Simulation summary

Compound	Symmetry	System	Theory	Mean NN distance [Å]	d$_{min}$(Se–first shell) [Å]	Maximum distance from Se to its first-shell neighbors [Å]
Ti$_3$SeTe$_5$	P3m1	[1$\bar{1}$00]–[11$\bar{2}$0] shear strain: +3%	r2SCAN+D3(BJ)	2.701	2.540	2.563